Calculated properties

crystal & space group & functional & bulk modulus [GPa] \\
\hline
KAgGaBO$_{4}$ & I$\bar{4}$ & SevenNet-l3i5 (machine-learned potential) & 113 \\
FeMn$_{2}$Si$_{2}$ & Immm & r²SCAN & 138 \\
TaRh$_{5}$ & Cmmm & r²SCAN & 276 \\
Mg$_{2}$SiSe$_{4}$ & Fd$\bar{3}$m & GGA-PBEsol & 64 \\